DFT results

1. SiGe (001) covered by Y₃Si₅: r2SCAN with HSE06 band edges Φ_Bn 0.432 eV, Φ_Bp 0.602 eV
2. Cs₂Se₃ (010) on top of Ge (100), lattice match 2: r2SCAN+rVV10 interfacial work of separation 0.808 J m⁻², shortest interatomic distance across the interface 2.33 angstrom, potential step due to the interface dipole -1.75 eV
3. P-6m2 WC(10-10) on P-4m2 AlInAs2(112) [zincblende (110)]: r2SCAN+rVV10 shortest interatomic distance across the interface 1.98 angstrom, potential step due to the interface dipole 1.18 eV
4. Ni alloyed with Mo (T = 700 K): DFT (r2SCAN) Gibbs free energy of grain boundary segregation -0.243 eV, grain boundary segregation energy for the lowest-energy site -0.337 eV, volume increase per atom of solute in solid solution 5.11 Å3
5. Pb(111) on ZrO2(001) (tetragonal zirconia structure): r2SCAN+rVV10 with HSE06 band edges Φ_Bn 0.941 eV
6. hexagonal MoTe₂ (0001) on top of IrF₃ (0001): r2SCAN+rVV10 interfacial work of separation 0.960 J m⁻², shortest interatomic distance across the interface 2.52 angstrom, potential step due to the interface dipole -2.36 eV
7. ScAlN₂ (100) [wurtzite (11-20)]/NiSi₃P₄ (101) stack: r2SCAN+rVV10 with HSE06 band edges VBO (ScAlN₂ − NiSi₃P₄) -1.32 eV, CBO (ScAlN₂ − NiSi₃P₄) 1.98 eV
8. InP (110) on top of monoclinic Ga₂O₃ (100), lattice match 2: r2SCAN+rVV10 interfacial work of separation 0.431 J m⁻², shortest interatomic distance across the interface 2.32 angstrom, potential step due to the interface dipole -0.296 eV
9. Pb (100) on top of Ag₂BaGeS₄ (001): r2SCAN+rVV10 with HSE06 band edges (remark: this method failed a lab check: a barrier's change between two metals on one substrate) Φ_Bn 0.361 eV, Φ_Bp 1.27 eV
10. CaMoO₄ (001) on top of Ag₂ZnSnS₄ (001): r2SCAN+rVV10 interfacial work of separation 0.510 J m⁻², shortest interatomic distance across the interface 2.51 angstrom, potential step due to the interface dipole -0.149 eV
11. tetragonal Cd₄Te₂SeS [I-42m]: DFT (r2SCAN) ρ 5.47 g cm⁻³, energy above the convex hull of competing phases 27 meV/atom, E_coh per atom 2.44 eV/atom
12. Re (0001) on top of tetragonal HfO₂ (101): r2SCAN+rVV10 (remark: this method failed a lab check: work of separation) interfacial work of separation 1.58 J m⁻²
13. BiScO₃ (010)/CuGaS₂ (101) stack: r2SCAN+rVV10 with HSE06 band edges VBO (BiScO₃ − CuGaS₂) -1.90 eV, CBO (BiScO₃ − CuGaS₂) -0.497 eV
14. Pbca ZnSb(010) on Fm-3m CaSe(100): r2SCAN+rVV10 interfacial work of separation 0.419 J m⁻², shortest interatomic distance across the interface 2.52 angstrom, potential step due to the interface dipole 1.36 eV
15. Im-3m W(110) on P63mc MgTe(10-10), fit 3: r2SCAN+rVV10 with HSE06 band edges (remark: this method failed a lab check: a barrier's change between two metals on one substrate) Φ_Bn 1.65 eV, Φ_Bp 1.46 eV
16. P-3m1 Cs2PtC2(10-10) on R-3c InF3(0001), fit 2: r2SCAN+rVV10 interfacial work of separation 0.642 J m⁻², shortest interatomic distance across the interface 2.55 angstrom, potential step due to the interface dipole -2.97 eV